Compound, System, Theory, Remark, Result
elementary step cyclo[C(C)CHCHC(CC)CHCH]* + O* -> cyclo[C(C)CCHC(CC)CHCH]* + OH* on the Ru(0001) surface, -, r²SCAN+rVV10//rev-vdW-DF2, not checked against measurements, reaction energy (each species adsorbed separately) 1.15 eV
the reaction CH3Cl* → CH3* + Cl* on Rh(211), -, rev-vdW-DF2, not checked against measurements, reaction energy (each species adsorbed separately) -1.55 eV
"hydroxylated α-Al2O3(0001), with 5.1 terminal OH and 5.1 bridging OH per nm²", "reaction O-H* + HfCl4 → O-HfCl3* + HCl (first ligand exchange), 1.37 nm² cell", RPBE//r²SCAN+rVV10, not checked against measurements, "reaction energy (from the separated reactants to the separated products) 1.34 eV; reaction energy (from the separated reactants to the adsorbed products, before desorption) 2.01 eV; desorption energy of the gaseous product -0.66 eV"
dissociation of adsorbed COH to adsorbed OH and C on the Al termination of γ-TiAl(110), -, rev-vdW-DF2, not checked against measurements, reaction energy (each species adsorbed separately) -1.53 eV
reaction IrCp(CO)2* → Ir(cyclo[CCHCHCHCH])(CO)2* + H* on Si-terminated IrSi(011) (axes b < a < c), -, r²SCAN+rVV10//rev-vdW-DF2, this method puts whole depositions too far uphill, reaction energy (each species adsorbed separately) -0.59 eV
the reaction MoO(CH2CHCH2)* → MoO* + CH2CHCH2* on Mo(321), -, optB88-vdW//rev-vdW-DF2, this method puts whole depositions too far uphill, reaction energy (each species adsorbed separately) -0.42 eV
reaction cyclo[C(CF3)CHC(CF3)OSiHO]* → SiHOC(CF3)(CHC(CF3)(O))* on Cu(111), -, optB88-vdW//rev-vdW-DF2, not checked against measurements, reaction energy (each species adsorbed separately) 1.03 eV
the reaction Al(N(CH3)2)2I* → Al(N(CH3)2)I* + N(CH3)2* on Al-terminated θ-CuAl2(001), -, optB88-vdW//rev-vdW-DF2, this method puts whole depositions too far uphill, reaction energy (each species adsorbed separately) 0.21 eV
elementary step CH₃C(CH₃)N* + O* → CH₃C(CH₂)N* + OH* on Ni(111), -, rev-vdW-DF2, not checked against measurements, reaction energy (each species adsorbed separately) 0.34 eV
amorphous SiO₂ with 4.1 × 10¹⁴ F atoms/cm², "etch step (*O)2SiF2 + HF(g) + NH3(g) → (*O)SiF3 + *OH + NH3(g) (HF breaking the Si-O back bond, with NH3 as the proton's relay), at the Si that starts bonded to F at 1.56, F at 1.58, O at 1.60 and O at 1.61 Å, whose 1.61 Å bond breaks, 1.45 nm² cell", r²SCAN+rVV10, "not checked against measurements; one patch of a glass that a learned potential made; one site of one small amorphous model; the surface is metastable, as it has a lower form", "reaction energy (from the separated reactants to the separated products) -0.39 eV; reaction energy (from the separated reactants to the adsorbed products, before desorption) -1.18 eV; desorption energy of the gaseous product 0.79 eV"
the reaction CH3C(CH2)(CH3)NH2* → CH3C(CH)(CH3)NH2* + H* on Ir(111), -, r²SCAN+rVV10//rev-vdW-DF2, not checked against measurements, reaction energy (each species adsorbed separately) -0.32 eV
bare rutile SnO₂(110) slab, "etch step CHF3(g) → CF2 (near the surface, with no covalent bond to it) + F (on 1 Sn) + H (on 1 O) (CHF3 breaking its C-F bond), 1.29 nm² cell", r²SCAN+rVV10, not checked against measurements; sensitive to the slab's thickness; the product is barely a minimum, reaction energy (from the separated reactants to the product) -0.09 eV
hydroxylated monoclinic ZrO₂ (-111) surface with a bridging OH density of 4.5 nm⁻², "reaction Hacac → acac* + H* (by O-H scission; Hacac = acetylacetone (enol)), 1.33 nm² cell", HSE06-D3(BJ)//r²SCAN+rVV10, not checked against measurements, reaction energy (from the separated reactants to the adsorbed products) -1.79 eV
the reaction MoCl5* → MoCl4* + Cl* on Si-terminated tetragonal MoSi2(112), -, r²SCAN+rVV10//rev-vdW-DF2, this method puts whole depositions too far uphill, reaction energy (each species adsorbed separately) -0.63 eV
reaction Al(C₂H₅)₃* + ScI₃* → Al(C₂H₅)₃I* + ScI₂* on the Al/Sc-terminated Al₃Sc(111) surface, -, optB88-vdW//rev-vdW-DF2, this method puts whole depositions too far uphill, reaction energy (each species adsorbed separately) 1.04 eV
SiHCl₂(ads) → SiHCl(ads) + Cl(ads) on Si-terminated PtSi(011) (axes b < a < c), -, RPBE//rev-vdW-DF2, not checked against measurements, reaction energy (each species adsorbed separately) -0.20 eV
"Br atom transfer from adsorbed SiHBr₃ to the Si-terminated (112) surface of tetragonal WSi₂, leaving SiHBr₂*", -, r²SCAN+rVV10//rev-vdW-DF2, not checked against measurements, reaction energy (each species adsorbed separately) -1.65 eV
a-HfO₂ with an OH site density of 6.7 sites/nm², "reaction Hf(NMe2)4 → HfC8H24N4(H)* (in which the surface's O-H bond parts, with what it took from the surface in brackets; Hf(NMe2)4 = tetrakis(dimethylamido)hafnium) at a full inhibitor layer of hexanethiol (bound by HexSH + OH* → C6H13S* + H2O; 4.2 per nm²), less one molecule per cell,, 1.19 nm² cell", r²SCAN+rVV10, not checked against measurements; one patch of a glass that a learned potential made; the reference layer relaxed to a lower form, reaction energy (from the separated reactants to the adsorbed products) -1.11 eV
hydrogenated amorphous SiC with 42 atomic percent hydrogen (simulated as Si₄₀C₄₄H₆₀), "reaction Si-C + NH3 → Si-NH2 + H-C of one molecule with one Si-C bond, mean over 3 typical bonds", rev-vdW-DF2 on r²SCAN+rVV10 geometries, the same calculation in r2SCAN+rVV10 missed its lab check on reaction energies; the glass is a bond-switching model, "reaction energy (from the free gas and the empty glass, negative if favourable) 1.85 eV"
"H atom transfer from adsorbed CH₂CHCHC to the Si-terminated CoSi₂(111) surface, leaving CHCHCHC*", -, optB88-vdW//rev-vdW-DF2, not checked against measurements, reaction energy (each species adsorbed separately) -0.04 eV
bond-breaking step that turns adsorbed CCNH₂ into adsorbed CCNH plus hydrogen adatom on Ni/Si-terminated NiSi(111), -, rev-vdW-DF2, not checked against measurements, reaction energy (each species adsorbed separately) -0.48 eV
Al(CH₃)₃Cl(a) + WCl₅(a) → Al(CH₃)₂Cl(a) + W(CH₃)Cl₅(a) on a W(110) surface, -, RPBE//rev-vdW-DF2, this method puts whole depositions too far uphill; a bond is so stretched that an adsorbate may be little more than its pieces, reaction energy (each species adsorbed separately) 2.64 eV
"amorphous WO3 with 4.1 OH per nm² (a model of tungsten's native oxide), carrying the product of O-H* + MoO2Cl2 → O-MoO2Cl* + HCl", "reaction MoO2Cl* + H2 → (MoO2Cl·H2)* (with its H-H bond parted), 1.46 nm² cell", r²SCAN+rVV10, not checked against measurements; one patch of a glass that a learned potential made; the path was followed in a higher electronic state; the precursor's own reaction is doubtful, reaction energy (from the separated reactants to the adsorbed products) -0.26 eV
the reaction RuCl2(CO)3* + AlH3* → RuCl(CO)3* + AlH3Cl* on Al-terminated RuAl(100), -, optB88-vdW//rev-vdW-DF2, this method puts whole depositions too far uphill, reaction energy (each species adsorbed separately) -1.02 eV